Calculated properties

We ran DFT (PBEsol) on Ni4PtNb [F-43m] and found that its electronic density of states near the Fermi level (within about 0.2 eV) is 0.780 states/eV per atom, its Voigt–Reuss–Hill shear modulus is 123.7 GPa, its Hill Young's modulus EH is 319.8 GPa, its C11 is 409.3 GPa, its C12 is 181.1 GPa and its C44 is 130.5 GPa.
We ran HSE12 on Rh6TaW [P-6m2] and found that its electronic density of states near the Fermi level (within about 0.2 eV) is 0.443 states/eV per atom.